Simulation summary

demicheleite-(I) (bismuth sulfoiodide) (temperature: 900, bands: hse06, carriers: electrons, doping: 19) was studied in strained cells' levels (r²SCAN, without spin-orbit coupling), where its deformation potential Ξ of the conduction band equals 1.8 eV.

Within r²SCAN+U, FeMoO3 (space group R-3) (remark: without LO-TO splitting) is found to have an ω_max(Γ) of 652 cm-1.

Within HSE06, HgS2 (space group C2/c) is found to have a theoretical band gap Eg of 1.8 eV.

Ba₂PbTiO₆ (space group #38) was studied in r²SCAN, where its shear modulus of elasticity equals 70 GPa and its modulus of elasticity in tension equals 174 GPa.